First-principles data

wurtzite AlN alloyed with Ga at 66.7% of the cation sites, zero stress, single Ga32Al16N48 SQS, homogeneous polarization switching via the nonpolar h-BN-like phase | HSE06 on r²SCAN+rVV10 geometries | calculated band gap (at the transition state) 3.29 eV
amorphous Al2O3 on amorphous SiO2, O atom (bonded to 1 Si at 1.71 Å and 2 Al at 1.84 to 2.07 Å; 4.3 Å from the defect's centre; 0.9 Å into the amorphous Al2O3 from the interface) at an O vacancy (charge +2; 0.5 Å into the amorphous SiO2 from the interface) in a stack | HSE06 ΔSCF (remark: atoms' shifts narrowly missed their lab check; one small model of the interface) | core-level O 1s binding-energy shift (relative to the mean line inside the amorphous Al2O3 without the defect) 2.21 eV
amorphous In2O3, O atom (bonded to 3 In at 2.04 to 2.07 Å), defect-free, quenched sample 3 | HSE06 on r²SCAN geometries (remark: such values missed their lab check; a learned potential made the glass) | quadrupole coupling C_Q of ¹⁷O 4.80 MHz
Gd,Ge-codoped polar orthorhombic (Pca2_1) HfO2 with Gd on 12.5% and Ge on 6.25% of the cation sites and compensating vacancies on 3.12% of the O sites, zero external stress, random alloy modelled by one Hf26Gd4Ge2O62 SQS | r2SCAN (remark: not checked against measurements; 4f levels left out) | calculated band gap (counting any defect levels) 4.16 eV